First-principles data

1. PbSnTe2 in Pmma, +0.5% biaxial strain in the (001) plane: PBE (remark: doubtful) density of electronic states g(E) within roughly 0.2 eV on either side of the Fermi level 0.088 states/eV per atom
2. YZrTaV in Pmm2: PBE density of electronic states g(E) within roughly 0.2 eV on either side of the Fermi level 1.098 states/eV per atom, Fermi velocity averaged over the Fermi surface 2.830 10⁵ m/s
3. NbMoCSi in R3m: r²SCAN density of electronic states g(E) within roughly 0.2 eV on either side of the Fermi level 0.820 states/eV per atom, Fermi velocity averaged over the Fermi surface 3.650 10⁵ m/s
4. tetragonal Pt<sub>2</sub>Ag<sub>2</sub>AlAs in #99, +1% biaxial strain in the (100) plane: revPBE density of electronic states g(E) within roughly 0.2 eV on either side of the Fermi level 0.542 states/eV per atom
5. trigonal MoSnS<sub>3</sub>Se in #156, on the lattice of VSnS3Se: PBE+D3(BJ) (remark: doubtful) density of electronic states g(E) within roughly 0.2 eV on either side of the Fermi level 0.183 states/eV per atom
6. rhombohedral RuMoN<sub>2</sub> in #166: WC density of electronic states g(E) within roughly 0.2 eV on either side of the Fermi level 0.685 states/eV per atom, Fermi velocity averaged over the Fermi surface 4.664 10⁵ m/s
7. rock-salt vanadium carbide in #225, at 10 GPa: PBEsol density of electronic states g(E) within roughly 0.2 eV on either side of the Fermi level 0.519 states/eV per atom, Fermi velocity averaged over the Fermi surface 4.973 10⁵ m/s
8. cubic CuZnAs in #216, +2% biaxial strain in the (001) plane, other dimensions held: PBE+D3(BJ) density of electronic states g(E) within roughly 0.2 eV on either side of the Fermi level 0.121 states/eV per atom
9. tetragonal ruthenium(IV) oxide in #136, at 3 GPa: WC density of electronic states g(E) within roughly 0.2 eV on either side of the Fermi level 0.548 states/eV per atom
10. AlGaSe2Te in R3m: rev-vdW-DF2 density of electronic states g(E) within roughly 0.2 eV on either side of the Fermi level 0.267 states/eV per atom
11. NiZnN2Cl2 in Amm2: r²SCAN density of electronic states g(E) within roughly 0.2 eV on either side of the Fermi level 0.397 states/eV per atom
12. B2 FeCo: LDA density of electronic states g(E) within roughly 0.2 eV on either side of the Fermi level 0.818 states/eV per atom, Fermi velocity averaged over the Fermi surface 3.503 10⁵ m/s, spin polarization ratio near the Fermi energy -59.52 %, largest atomic spin magnetic moment 2.699 μ_B [experiment: ordered moment = 2.9 μB (for Fe)]
13. tetragonal Ge<sub>5</sub>Sn in #119, -0.75% uniaxial strain along [001]: LDA density of electronic states g(E) within roughly 0.2 eV on either side of the Fermi level 0.045 states/eV per atom, ΔE vs. the undeformed cell 0.334 meV/atom, uniaxial stress (tension positive) -0.577 GPa
14. trigonal ZrWMo<sub>2</sub>N<sub>4</sub> in #164: optB86b-vdW density of electronic states g(E) within roughly 0.2 eV on either side of the Fermi level 0.386 states/eV per atom
15. tetragonal GeGaSbS<sub>4</sub> in #119: PBEsol density of electronic states g(E) within roughly 0.2 eV on either side of the Fermi level 0.134 states/eV per atom
16. monoclinic Pt<sub>2</sub>PdRuSi<sub>4</sub> in #6: SCAN density of electronic states g(E) within roughly 0.2 eV on either side of the Fermi level 0.245 states/eV per atom
17. VWSi4 in C2/m: SCAN density of electronic states g(E) within roughly 0.2 eV on either side of the Fermi level 0.319 states/eV per atom
18. Ti4CoNiCu2 in P4mm: PBEsol density of electronic states g(E) within roughly 0.2 eV on either side of the Fermi level 0.922 states/eV per atom, spin polarization ratio near the Fermi energy -17.93 %, largest atomic spin magnetic moment 0.961 μ_B
19. hcp Tc in P63/mmc: PBEsol density of electronic states g(E) within roughly 0.2 eV on either side of the Fermi level 1.021 states/eV per atom, Fermi velocity averaged over the Fermi surface 5.323 10⁵ m/s, direction-averaged ω<sub>p</sub> 8.329 eV, ω<sub>p</sub> (basal plane) 7.731 eV, c-axis Drude plasma frequency 9.412 eV, direction-averaged resistivity scaling figure of merit (ρ<sub>0λ</sub>) 4.785 10⁻¹⁶ Ω m²
20. cubic Tl<sub>2</sub>DyCuCl<sub>6</sub> in #225: LDA density of electronic states g(E) within roughly 0.2 eV on either side of the Fermi level 1.778 states/eV per atom, spin polarization ratio near the Fermi energy -99.94 %, largest atomic spin magnetic moment 4.723 μ_B
21. AgGaSSe, nanosheet: r2SCAN+D3(BJ) density of electronic states g(E) within roughly 0.2 eV on either side of the Fermi level 0.651 states/eV per atom
22. fluorite-type cobalt disilicide, -1% biaxial strain in the (111) plane: LDA density of electronic states g(E) within roughly 0.2 eV on either side of the Fermi level 0.336 states/eV per atom, Fermi velocity averaged over the Fermi surface 7.596 10⁵ m/s, ΔE vs. the undeformed cell 3.020 meV/atom, mean biaxial stress (tension positive) -3.860 GPa
23. monoclinic TiNbMo<sub>2</sub> in #12: r²SCAN density of electronic states g(E) within roughly 0.2 eV on either side of the Fermi level 1.056 states/eV per atom, Fermi velocity averaged over the Fermi surface 4.706 10⁵ m/s
24. orthorhombic AuGa<sub>3</sub> in #38, +4.5% biaxial strain in the (001) plane, other dimensions held: r²SCAN density of electronic states g(E) within roughly 0.2 eV on either side of the Fermi level 0.377 states/eV per atom